1. Ga4Al4P5As3 (Pmm2): r2SCAN+rVV10 (remark: doubtful: it includes the strain energy of another functional's geometry) heat of formation -0.57 eV atom⁻¹
2. Ag$_{7}$In$_{2}$ (P$\bar{3}$m1): MS0 (remark: doubtful: it includes the strain energy of another functional's geometry) heat of formation -0.05 eV atom⁻¹
3. LiScRhPt (F$\bar{4}$3m): r2SCAN meta-GGA heat of formation -0.86 eV atom⁻¹
4. Au$_{2}$InSeS$_{2}$ (Cc): vdW-DF-cx (remark: doubtful: it includes the strain energy of another functional's geometry) heat of formation -0.18 eV atom⁻¹
5. Ce$_{2}$MnRuSi$_{2}$ (P$\bar{4}$m2): DFT (PBEsol) heat of formation -0.61 eV atom⁻¹
6. Al$_{2}$SSe$_{2}$ (Cc): PET-OMat-S (machine-learned potential) heat of formation -0.92 eV atom⁻¹
7. Pb3HgTe4 (P-43m): r2SCAN meta-GGA heat of formation -0.22 eV atom⁻¹
8. Nb$_{2}$CrPt$_{9}$ (P6$_{3}$/mmc): DFT (PBE) heat of formation -0.50 eV atom⁻¹
9. CsK2Au3Sb2 (R-3m): OFR2 (remark: doubtful: it includes the strain energy of another functional's geometry) heat of formation -0.49 eV atom⁻¹
10. PuRhAl (P-62m): r2SCAN meta-GGA (remark: not the ground state) heat of formation -0.82 eV atom⁻¹
11. Hf$_{2}$VIn (P4/mmm): N12 heat of formation -0.10 eV atom⁻¹
12. Hf$_{2}$Pt$_{3}$Cu$_{3}$ (Pmmm): MACE-MPA-0 (machine-learned potential) heat of formation -0.59 eV atom⁻¹
13. FeNiTi$_{2}$O$_{6}$ (R3): r2SCAN meta-GGA heat of formation -2.54 eV atom⁻¹
14. FeCo$_{3}$ (P$\bar{6}$m2): DFT (PBEsol) heat of formation 0.05 eV atom⁻¹
15. Sr$_{2}$ScAgO$_{6}$ (Fm$\bar{3}$m): DFT-LDA (remark: doubtful: it includes the strain energy of another functional's geometry) heat of formation -2.33 eV atom⁻¹
16. ordered Zn$_{0.25}$Hg$_{0.75}$S$_{0.25}$Te$_{0.75}$ (Pmm2): r2SCAN meta-GGA heat of formation -0.28 eV atom⁻¹
17. Ba$_{3}$SnO$_{5}$ (P$\bar{4}$3m): HSE06 hybrid DFT heat of formation -2.37 eV atom⁻¹
18. BaAuO$_{2}$ (Cmmm): DFT (PBEsol) heat of formation -1.45 eV atom⁻¹
19. ordered Sn$_{0.3125}$Ge$_{0.625}$Si$_{0.0625}$ (P3m1): DFT (PBEsol) heat of formation 0.08 eV atom⁻¹
20. La$_{4}$In$_{5}$Te$_{13}$ (Pbam): DFT-LDA heat of formation -0.88 eV atom⁻¹
21. LaFe$_{2}$Ge (P6$_{3}$/mmc): LAK (remark: doubtful: it includes the strain energy of another functional's geometry) heat of formation -0.09 eV atom⁻¹
22. TiW$_{3}$CN$_{3}$ (P3m1): DFT-LDA (remark: doubtful: it includes the strain energy of another functional's geometry) heat of formation -0.68 eV atom⁻¹
23. MgSc$_{2}$Ir (P4/mmm): WC heat of formation -0.55 eV atom⁻¹
24. OsFeP$_{2}$ (P2$_{1}$/m): r2SCAN meta-GGA (remark: doubtful: it includes the strain energy of another functional's geometry) heat of formation -0.32 eV atom⁻¹
25. Ti2Ta2W2C3 (C2/m): MACE-MPA-0 (machine-learned potential) heat of formation -0.51 eV atom⁻¹
26. Cd3PbSe2Te2 (Fmm2): HSE06 hybrid DFT (remark: doubtful: it includes the strain energy of another functional's geometry) heat of formation -0.56 eV atom⁻¹
27. ordered Cd$_{0.5}$Hg$_{0.5}$S$_{0.25}$Te$_{0.75}$ (P3m1): rMS-RPBEl heat of formation -0.28 eV atom⁻¹
28. Ru$_{7}$Ni (Fm$\bar{3}$m): r2SCAN meta-GGA heat of formation 0.17 eV atom⁻¹
29. CoFe$_{6}$ (R$\bar{3}$m): DFT (PBEsol) heat of formation 0.08 eV atom⁻¹
30. Y$_{2}$SiWO$_{8}$ (I$\bar{4}$): HSE06 hybrid DFT heat of formation -3.10 eV atom⁻¹
31. Mg$_{2}$RhAu$_{3}$Zn$_{10}$ (Cm): HSE06 hybrid DFT (remark: doubtful: it includes the strain energy of another functional's geometry) heat of formation -0.25 eV atom⁻¹
32. Nb$_{2}$Ti$_{4}$Ta$_{3}$ (P$\bar{3}$m1): DFT-LDA (remark: doubtful: it includes the strain energy of another functional's geometry) heat of formation 0.06 eV atom⁻¹